Computed values

Ni₂Al₃ [I4/mmm], ε = +2.4% along [100], all other strain components zero by r2SCAN => near-Fermi-level density of states (DOS, window half-width ≈ 0.2 eV) 0.254 states/eV per atom, strain energy Es 3.995 meV/atom, uniaxial stress (+ tensile, − compressive) 4.286 GPa